## W3GeSi5 [Cm]
PET-MAD-S 1.6 (machine-learned potential) results
formation energy: -0.22 eV atom⁻¹

## defect chalcopyrite ZnIn$_2$Se$_4$
PBE+D4 results
formation energy: -0.58 eV atom⁻¹

## In2BAlSbAs3 [Cm]
PBEsol results
formation energy: 0.09 eV atom⁻¹

## WTi$_3$O$_8$ [#65]
PBE results
remark: doubtful: it includes the strain energy of another functional's geometry
formation energy: -2.69 eV atom⁻¹

## HAsSe$_3$ [#148]
PBE+D3 results
formation energy: 0.24 eV atom⁻¹

## SrSn2O3 [P21/m]
MS2 results
remark: doubtful: it includes the strain energy of another functional's geometry
formation energy: -1.72 eV atom⁻¹

## Cd3Hg3SSe5 [P3m1]
PET-OMAD-S (machine-learned potential) results
formation energy: -0.38 eV atom⁻¹

## SnV2CGe2 [I-4m2]
AM05 results
remark: doubtful: it includes the strain energy of another functional's geometry
formation energy: 0.30 eV atom⁻¹

## Ag$_3$SnP$_7$ [#11]
PBEsol results
formation energy: -0.08 eV atom⁻¹

## hexagonal GeSb$_4$Te$_7$ [#164]
rev-vdW-DF2 results
formation energy: -0.12 eV atom⁻¹
observed: formation enthalpy -135.32 kJ/mol, or -0.11687 eV/atom (layered tetradymite-like, 298 K, silver-saturated, extrapolated from 455-505 K, EMF of galvanic cells)

## Y$_2$Sc$_2$InN$_5$ [#160]
AM05 results
formation energy: -1.61 eV atom⁻¹

## CoNi$_3$Si$_8$ [#166]
PBEsol results
remark: doubtful: it includes the strain energy of another functional's geometry
formation energy: -0.49 eV atom⁻¹

## Cd$_3$S$_2$Se [#164]
PET-OMAD-S (machine-learned potential) results
formation energy: -0.52 eV atom⁻¹

## tetragonal HfO$_2$
PW91 results
remark: doubtful: it includes the strain energy of another functional's geometry
formation energy: -3.49 eV atom⁻¹
observed: HfO2 (phase not stated): formation enthalpy -1113.7 kJ/mol

## Ti$_4$Cr$_2$CN [#164]
PBE results
formation energy: -0.51 eV atom⁻¹

## Cd3Be2S5 [R3m]
PBE+SOC results
remark: doubtful: it includes the strain energy of another functional's geometry
formation energy: -0.64 eV atom⁻¹

## LiCaPb [#187]
r2SCAN+SOC results
formation energy: -0.63 eV atom⁻¹

## Mg$_2$Zn$_2$SeTe$_3$ [#42]
PBEsol results
formation energy: -0.67 eV atom⁻¹

## Hf$_2$Ti$_2$CN$_3$ [#166]
PBE results
formation energy: -1.54 eV atom⁻¹

## CrMnSe$_2$ [#44]
PBE results
formation energy: -0.34 eV atom⁻¹

## ScBN$_2$ [#156]
PBE results
formation energy: -0.69 eV atom⁻¹

## AgIn2Au [Cmmm]
r2SCAN results
remark: doubtful: it includes the strain energy of another functional's geometry
formation energy: 0.03 eV atom⁻¹

## NaGaTe2 [I4/mcm, tetragonal]
PBE results
remark: doubtful: it includes the strain energy of another functional's geometry
formation energy: -0.58 eV atom⁻¹

## MoPI [#187]
rev-vdW-DF2 results
formation energy: 0.02 eV atom⁻¹